| Compound | System | Method | Remark | A_iso(⁶⁹Ga) [MHz] | ⁶⁹Ga anisotropic hyperfine parameter b (A∥ = a + 2b) [MHz] |
|---|---|---|---|---|---|
| hexagonal GaN | defect pair of Ga-site Sn and Ga-site Fe, charge 0, spin 2, about Cs symmetry, nucleus: Ga with 4 N at 1.90 to 1.97 Å, 3.2 Å from the atom with the most spin, mean of 2 alike | PBEsol on HSE06 geometries | the isotropic part lacks core polarization | 10.1 | 0.62 |